When Sr8Mn7VSe8O48 [P312] is calculated with r2SCAN+U (remark: the magnetic order is undecided), the largest site-resolved magnetic moment is 2.59 μ_B, the magnetisation μ0M is 0.10 T and the energy gain of the FM state over the most stable alternative spin configuration is -5 meV per magnetic atom.
When ErScAl [I4/mmm] is calculated with r2SCAN, the volume is 25 Å^3/atom.
We ran r2SCAN+rVV10 on TlRhO2(OH)2 [Pc] and found that its formation energy from the elements is -1.0 eV per atom.
We ran r2SCAN+rVV10 on Ta12SnSe3 [P4mm] and found that its volume is 19 Å^3/atom.
We ran r2SCAN+rVV10 on CsHf2As3 [P-3m1] and found that its G is 40 GPa and its Young's modulus is 98 GPa.
We ran r2SCAN+rVV10 on K2HgSiTe4 [I-42m] and found that its K0 is 22 GPa.
When SrZnAlF7 [C2/c] is calculated with r2SCAN, the theoretical density is 4.50 g/cc, the energy relative to competing phases is 21 meV atom⁻¹ and the cohesive energy is 4.90 eV per atom.
When Li2Sc3Zr5N9 [P2/m] is calculated with r2SCAN, the formation energy from the elements is -1.9 eV per atom.
When CdZn3Sn4N8 [P-4] is calculated with HSE06, the computed energy gap is 1.0 eV.
When ZrMnGe [Pnma] is calculated with r2SCAN, the largest site-resolved magnetic moment is 3.46 μ_B, the magnetisation μ0M is 0.00 T, the absolute spin polarisation at the Fermi level is 0.00 % and the energy gain of the FM state over the most stable alternative spin configuration is -47 meV per magnetic atom.
We ran a fit to the RPA's screening (on r2SCAN's bands) on Ca3Cd2As2S2 [R-3m] and found that its screening wave vector is 1.24 Å⁻¹.
We ran HSEsol on ordered BeTe0.8Se0.2 [I-4] and found that its computed energy gap is 2.6 eV.
When K2InCr2HfSe8 [C2/m] is calculated with r2SCAN, the G is 14 GPa and the Young's modulus is 36 GPa.
When SrPdF6 [R-3] is calculated with r2SCAN+rVV10, the total magnetic moment per atom is 0.0 Bohr magnetons per atom.
We ran r2SCAN on hafnium germanate (HfGeO4) [C2] and found that its G is 86 GPa and its Young's modulus is 229 GPa.
We ran r2SCAN on Ag2CdO4 [I41/amd] and found that its formation energy from the elements is -0.3 eV per atom.